RPBE//r2SCAN+rVV10 predicts that the reaction Mg* + 2 F* + SiBr4(g) → Mg vacancy + MgFBr(g) + SiFBr3(g) at a top Mg atom (originally bonded to 5 F) on MgF$_2$(110) facet (1.58 nm² cell) (remark: r2SCAN+rVV10 missed its lab check on which materials etch) has an overall reaction energy, normalised to the number of atoms removed of 3.65 eV. RPBE ΔSCF on r2SCAN+rVV10 geometries predicts that a C atom (bonded to 3 H and Si; one of 3 alike) of intact adsorbed SiMe3(OMe) on bare NiSi(010), in the setting Pnma, whose b is the shortest axis (coverage 0.89 per nm²) (remark: its lab check passed, but had no case like this; the thin slab distorts; the surface is metastable, as it has a lower form) has a C 1s binding energy (referenced to the Fermi level, calibrated to one measured line) of 284.59 eV. harmonic transition-state theory on RPBE//rev-vdW-DF2 gives the reaction Cu(iPr-amd)* → Cu* + iPr-amd* on Al-terminated θ-CuAl2(001) precovered with 21.9 Cu per nm² (1.83 nm² cell, iPr-amd: N,N'-diisopropylacetamidinate) (remark: the saddle has no imaginary mode on a rigid slab; the surface itself rearranges; counts from the reactant's rearranged layer; the layer is metastable; may be too fast, as any rise to the separated fragments isn't counted) a log10 of the reaction probability per incident gas molecule at 300 °C of 0.0. r2SCAN+rVV10 gives HfO$_2$ (polar orthorhombic, No. 29) doped with Ca and Nb on 3.12% and 6.25% of the cation sites respectively (stress-free, one quasi-random Hf29Nb2CaO64 cell, single domain, axis 1 the long one and 3 along the polarization as counted from fluorite) (remark: not checked against measurements) a C$_{44}$ of 95 GPa, a C$_{55}$ of 96 GPa and a C$_{66}$ of 137 GPa.